First-principles data

HfN2W(11-20) [#187] (4.4 Å film) was studied in DFT-LDA, where its surface energy equals 3.02 J/m².
The (11-20) surface of CaPbS2 [R-3m] (4.1 Å film) was studied in DFT (PBE) (remark: doubtful: it includes the strain energy of another functional's geometry), where its surface energy equals 0.43 J/m².
The (11-20) surface of In2Ga3As5 [R3m] (4.1 Å film) was studied in DFT-LDA, where its electron affinity equals 3.78 eV.
In experiments on CSi (hexagonal, P63mc), the mean surface energy is 3 J/m². Within DFT (PBEsol), CSi(11-20) [#156] (9.3 Å film) is found to have a surface energy of 2.72 J/m².
SnGe2O6 [C2] was studied in DFT (PBEsol), where its calculated band gap equals 2.54 eV.
ClCu2I(010) [#26] (21.0 Å film) was studied in PBE+D3(BJ), where its calculated smallest direct gap equals 0.629 eV.
Ag2Se(100) [#63] (4.6 Å film) was studied in DFT (PBEsol), where its mean distance to the nearest neighbour equals 2.476 Å, its distance between the film's outermost nuclei equals 3.757 Å and its shortest distance between two atoms equals 2.458 Å.
Within PW91, B2 FeRh(110) [#221] (6.3 Å film) is found to have a net moment of 2.10 μB per atom.
Within HSE06@PBE, the (001) surface of LiInO2 [I41/amd] (7.0 Å film) is found to have an ionization potential of 6.42 eV.
Within DFT (PBEsol), AlGaLa2O6 [#12] is found to have a volume of 11.2 Å³ per atom.
Within DFT (PBE), V_O[0] in CuLaOTe [#129] (32-atom cell, from the pure elements) is found to have a defect formation energy of 6.24 eV.
S_F in FTa2 [#69] (1 in 12) was studied in r2SCAN meta-GGA, where its substitution energy equals 2.00 eV.